Computed values

* Ti3Pt2NiSi3 (P3m1, No. 156), uniaxial [11-20] strain of -2%: GGA-PBEsol strain energy per atom 4.178 meV atom⁻¹, σ (uniaxial, tension positive) -4.061 GPa
* MgCu2GeSe4 (I-4): SCAN heat of formation -0.54 eV/atom